compound; space group; system; theory; remark; result
3R-NbS2; R3m; +1.5% shear strain between [11-20] and [0001]; optB86b-vdW; -; "density of states N(E) averaged over approximately E_F ± 0.2 eV 0.931 states/eV per atom; mean Fermi velocity ⟨v_F⟩ 2.260 10⁵ m/s; strain energy E_s 0.138 meV atom⁻¹; shear stress σ_s 0.160 GPa"
tetragonal Co2PtTi; No. 123; -1.5% (001) biaxial strain; r²SCAN+rVV10; doubtful; "density of states N(E) averaged over approximately E_F ± 0.2 eV 0.489 states/eV per atom; mean Fermi velocity ⟨v_F⟩ 3.214 10⁵ m/s; degree of spin polarisation around E_F -89.42 %; largest atomic spin magnetic moment 1.397 μ_B; strain energy E_s 6.830 meV atom⁻¹; average in-plane stress (tensile positive) -5.901 GPa"
rhombohedral S2Sc3; No. 166; -; SCAN+rVV10; -; density of states N(E) averaged over approximately E_F ± 0.2 eV 0.844 states/eV per atom
Ti3Zn2In; P4/mmm; -; r2SCAN; -; density of states N(E) averaged over approximately E_F ± 0.2 eV 1.010 states/eV per atom
tetragonal Cu4Mo; No. 87; -; vdW-DF2; -; density of states N(E) averaged over approximately E_F ± 0.2 eV 1.011 states/eV per atom
cubic NiTeZn; No. 216; -; HSE06; -; "density of states N(E) averaged over approximately E_F ± 0.2 eV 0.176 states/eV per atom; mean Fermi velocity ⟨v_F⟩ 5.179 10⁵ m/s; G_VRH 33.90 GPa; aggregate Young's modulus Y (VRH) 91.36 GPa; elastic stiffness constant C11 136.1 GPa; elastic stiffness constant C12 81.69 GPa"
hexagonal dihafnium silicide; No. 194; -; LDA; -; density of states N(E) averaged over approximately E_F ± 0.2 eV 0.432 states/eV per atom
hexagonal Al3RuSn2Y3; No. 189; at the lattice parameters of Sc3RuAl3Sn2; optB88-vdW; -; density of states N(E) averaged over approximately E_F ± 0.2 eV 0.393 states/eV per atom